{"compound": "a-InGaZnO₄ (low density, 5.24 g/cc)", "system": "O atom (neighbours Zn at 1.88 Å (which has 3 O), Zn at 1.89 Å (4 O), Zn at 2.08 Å (4 O), In at 2.17 Å (5 O)), defect-free, quenched sample 1, 1 eV broadening, energy scale calibrated to ZnO's measured peak", "method": "LAK with a full core hole on r2SCAN geometries", "remark": "not checked against measurements; a learned potential made the glass", "oxygen K-edge photoabsorption cross section at peak 1 of 2 [Mb]": 1.18, "absolute height of the 2nd of 2 peaks in the oxygen K-edge absorption spectrum [Mb]": 0.88}
{"compound": "cyclo[C(CHC)CCHCHCH](ads) → CCHCHCHCCHC(ads) on Rh(211)", "method": "r2SCAN+rVV10//rev-vdW-DF2", "remark": "not checked against measurements; the slab's lower magnetic state isn't used", "surface reaction energy ΔE, each adsorbate in its own cell [eV]": -0.21}
{"compound": "reaction MoH(NH3)Cp2* → MoHCp2* + NH3* on Mo/N-terminated β-Mo2N(001)", "method": "harmonic transition-state theory on rev-vdW-DF2", "remark": "this method missed its lab check on barriers; the program warned about an electronic state", "log10 of the reverse reaction rate per site in s⁻¹ at unit coverages and 300 °C": 3.2}
{"compound": "α-cristobalite-type SiO₂(101) with 4.9 CH₃/nm² attached to surface silicon atoms", "system": "C atom (bonded to 3 H and Al; one of 2 alike) of intact adsorbed AlMe2Cl, coverage 0.61 per nm²", "method": "PBEsol ΔSCF on r2SCAN+rVV10 geometries", "remark": "its lab check passed, but had no case like this", "C 1s core ionization energy (relative to the vacuum level of the surface with no adsorbate, calibrated using one experimental peak) [eV]": 288.07}
{"compound": "thermal atomic layer deposition of IrSi from sequential IrF₆ and SiH₂I₂ pulses on the silicon-terminated IrSi(011) surface (lattice parameters b < a < c)", "system": "doses: 10 Pa for 2 s then 100 Pa for 10 s, with 5 s purges", "method": "a mean-field microkinetic model on optB88-vdW//rev-vdW-DF2 (worse than guessing on published processes)", "remark": "this model missed its lab check; depends on steps whose barriers are unknown; some by-products' volatility is assumed; saturation is unsure, as dense layers rebuild the surface; self-limited growth, off the film's composition; the amount may depend on the film's assumed reach", "net areal density of Ir atoms added per cycle at 400 °C [atoms/nm²]": 16, "net areal density of Si atoms added per cycle at 400 °C [atoms/nm²]": 27}
{"compound": "pristine Mo(110)", "system": "reaction Ru(EtCp)2 → C14H17Ru* + H* (by C-H scission; Ru(EtCp)2 = bis(ethylcyclopentadienyl)ruthenium) at a full inhibitor layer of acetylacetone (enol) (bound by Hacac → C5H7O2* + ½ H2; 3.3 per nm²), less one molecule per cell,, 1.54 nm² cell, gas at 10 Pa", "method": "transition-state theory on r2SCAN+rVV10", "remark": "not checked against measurements; an unconfirmed saddle; with estimated vibrations", "Arrhenius activation energy of the reaction from the adsorbed state at 250 °C [eV]": 1.29, "base-10 logarithm of the Arrhenius A factor for reaction from the adsorbed precursor state in s⁻¹ at 250 °C": 12.9, "log10 of the first-order rate constant for reaction of the adsorbed species, in s⁻¹, at 250 °C": 0.5, "lg(k_rev/s⁻¹), T = 250 °C": 0.2, "log10 γ (γ = reaction probability per collision) at 250 °C": -10.6}
{"compound": "amorphous In-Ga-Zn oxide (In:Ga:Zn = 2:1:2)", "system": "In atom (bonded to 5 O; to 6 O without the defect; 3.15 Å from the defect) at interstitial H (charge -1; as a hydroxyl; nearest metals Zn at 2.4 Å, Zn at 2.4 Å, Zn at 2.6 Å, In at 2.9 Å and In at 3.0 Å)", "method": "LAK on r2SCAN geometries", "remark": "such values missed their lab check, which had only other elements; a learned potential made the glass; it may ionize in a larger cell; metals trap two of the electrons, and in HSE06 such forms are almost never as stable as charge +1; includes a lasting rearrangement of the glass", "indium-115 quadrupolar coupling C_Q [MHz]": 242}
{"compound": "gaseous NF2Br", "system": "name: bromodifluoroamine", "method": "ωB97X-D3(BJ)", "harmonic frequency ω_1 (of 6 modes, lowest first) [cm-1]": 314, "harmonic frequency ω_2 (of 6 modes, lowest first) [cm-1]": 326, "harmonic frequency ω_3 (of 6 modes, lowest first) [cm-1]": 575, "harmonic frequency ω_4 (of 6 modes, lowest first) [cm-1]": 685, "harmonic frequency ω_5 (of 6 modes, lowest first) [cm-1]": 932, "harmonic frequency ω_6 (of 6 modes, lowest first) [cm-1]": 1018}
{"compound": "borophosphosilicate glass with three B and two P to 14 Si (modelled as Si28B6P4O75)", "system": "reaction P=O + H2O → P(OH)-OH of one molecule with one P=O bond, at one 1.45 Å bond picked for a low transition state, with the attacked P bonded to 4 O, and the double bond's O to 1 P", "method": "r2SCAN on r2SCAN+rVV10 geometries", "remark": "not checked against measurements; the glass is a bond-switching model; other bonds change too", "energy of the pre-reaction complex relative to the gas-phase molecule and the bare glass [eV]": 0.15}
{"compound": "CH₃NH* -> CH₂NH* + H* on RhSi(011) with the MnP structure, Si-terminated, in the b < a < c setting", "method": "rev-vdW-DF2", "breaking C-H bond distance at the TS [angstrom]": 1.77, "TS imaginary mode frequency with a frozen slab (absolute value) [cm-1]": 491, "transition-state net Bader charge of the adsorbate [e]": -0.78, "zero-point energy correction to the forward activation energy [eV]": -0.13}
{"compound": "gas-phase dissociative electron attachment e⁻ + B(OEt)2 → B(OEt)⁻ (as loosely held pieces) + OEt", "method": "r2SCAN-D4//ωB97X-D3(BJ)", "remark": "not checked against measurements; a structure keeps a stray imaginary mode", "thermodynamic threshold (T = 0 K) [eV]": 2.68}
{"compound": "antipolar o-Hf₀.₅Zr₀.₅O₂ (010) film (Pbca, freestanding, 6 cation layers thick)", "system": "indexed on a 10.0 × 5.2 × 5.1 Å cell, Hf and Zr in alternate planes, at +3% biaxial strain, bare", "method": "r2SCAN+rVV10", "remark": "not checked against measurements; it may have no barrier to the lower form; only metastable", "E_surf (mean of both faces, relative to the equally strained crystal) [J/m2]": 1.8, "energy with respect to strain-free monoclinic bulk (P21/c) [meV per cation]": 598.7, "E_rel with respect to the lowest minimum located for this film [meV per cation]": 60, "magnitude of the vacuum-level offset between the two faces [eV]": 0.41}
{"compound": "neutral Si atom interacting with a neutral Ni atom in vacuum", "system": "lowest electronic state found, relative to the separate atoms", "method": "scalar-relativistic r2SCAN", "remark": "not checked against measurements", "interatomic potential at 0.5 Å [eV]": 767.4, "interatomic potential at 0.6 Å [eV]": 442.4, "interatomic potential at 0.7 Å [eV]": 261.5, "interatomic potential at 0.8 Å [eV]": 150.0, "interatomic potential at 0.9 Å [eV]": 86.31, "interatomic potential at 1 Å [eV]": 50.84}
{"compound": "m-hafnium oxide", "system": "interstitial nitrogen (Nᵢ) diffusion, path: the lowest for long-range travel within one plane, charge +3", "method": "DFT-PBEsol", "remark": "not checked against measurements", "migration energy [eV]": 1.71, "ΔVm (> 0 if the migration barrier rises under compression) [Å3]": 5.4, "rate of change of the diffusion barrier with equibiaxial tensile strain in the (001) plane [meV/%]": -79, "slope of the hopping barrier versus tensile strain for uniaxial loading along [100] [meV/%]": -14}
{"compound": "Ag adatom on free-standing 1H-MoSe₂ monolayer with a MoSe_3 vacancy cut from the upper face, one Mo removed with three of its Se neighbours", "system": "where it lands from above", "method": "r2SCAN+rVV10", "net Bader charge of Ag [e]": 0.13, "Ag magnetic moment (Hirshfeld) [μ_B]": 0.02, "net spin moment [μ_B]": 1, "distance of closest approach between Ag and Se atoms [angstrom]": 2.64, "distance of closest approach between Ag and Mo atoms [angstrom]": 2.73}
{"compound": "BSG dielectric containing four boron atoms per 15 silicon atoms (represented by Si₃₀B₈O₇₂)", "system": "reaction Si-O + H2O → Si-OH + H-O of one molecule with one Si-O bond, at one 1.62 Å bond picked for a low transition state, with the attacked Si bonded to 4 O, and the leaving O to 2 Si at an angle of 149° to the bond", "method": "rev-vdW-DF2 on r2SCAN+rVV10 geometries", "remark": "the same calculation in r2SCAN+rVV10 missed its lab check on reaction energies; the glass is a bond-switching model", "energy of reaction from the separated gas molecule and glass, negative when energetically favored [eV]": -0.26}